DFT results

1. triclinic Y5RuGa (P-1): DFT-r2SCAN magnetization M 0.00 μB per atom
2. rhombohedral Ba2HfPoO6 (R-3): DFT-r2SCAN magnetization M 0.00 μB per atom
3. orthorhombic GdCo2B6 (Immm): DFT-r2SCAN magnetization M 0.00 μB per atom
4. TlSnBr2F (Imm2): r2SCAN+rVV10 magnetization M 0.00 μB per atom
5. cubic SiAs2: DFT-r2SCAN magnetization M 0.00 μB per atom
6. tetragonal TbZrSb (I4/mmm): r2SCAN+rVV10 (remark: 4f moments left out) magnetization M 0.00 μB per atom
7. AlPO4-20: r2SCAN+rVV10 magnetization M 0.00 μB per atom
8. NH4NO3 (Cmm2): optB86b-vdW magnetization M 0.00 μB per atom
9. orthorhombic SbSBr (Pnma): r2SCAN+D4 magnetization M 0.00 μB per atom
10. tetragonal Sc2H3 (P-4m2): DFT-PBEsol magnetization M 0.00 μB per atom
11. orthorhombic Ti5MoCuGe (Pmm2): DFT-r2SCAN (remark: the magnetic order is undecided) magnetization M 0.00 μB per atom
12. tetragonal Cu2ZrTeI4 (I4): r2SCAN+rVV10 magnetization M 0.00 μB per atom
13. trigonal Na2TiF6 (P321): DFT-r2SCAN magnetization M 0.00 μB per atom
14. monoclinic Ti2O3(C2O4) (C2/m): r2SCAN+rVV10 magnetization M 0.00 μB per atom
15. PtCu4Al2 (I4/mmm): DFT-r2SCAN magnetization M 0.00 μB per atom
16. monoclinic Sc2Zr4O2Se9 (C2/m): r2SCAN+rVV10 magnetization M 0.00 μB per atom